| Crystal | Case | Method | Remark | Change in the ideal tensile strength from the clean boundary's [%] |
|---|---|---|---|---|
| substitutionally Th-doped Σ5 (210)[001] symmetric tilt GB in fcc Ir | 30-site bicrystal (narrowest width 3.9 Å, GBs 13 Å apart) with one Th per 0.17 nm² of GB, stretched normal to the GB plane at 0 K with the lateral cell vectors frozen | RPBE | not checked against measurements; the clean boundary gave way in part first, so it may depend much on the loading steps | -21.4 |